First-principles data

Crystal & Symmetry & Case & Functional & Density of states N(E) averaged over approximately EF ± 0.4 eV [states/eV per atom] \\
\hline
Hf2Nb2Ti3C7 & R-3m & Zr substituting for Hf, 25% Zr & DFT-r2SCAN & 0.202 \\
NiAs-type IrSn & P6$_{3}$/mmc & Ir-site Bi, x_Bi = 5.56% & DFT-PBEsol & 0.464 \\
AlB2-type YB2 & - & Re substituting for Y (ReY), 1 of 18 replaced & MS1 & 0.269 \\
La6RhZn2 & P-62m & neutral O interstitial defect (O_i), 27-site supercell & SCAN+rVV10 & 1.057 \\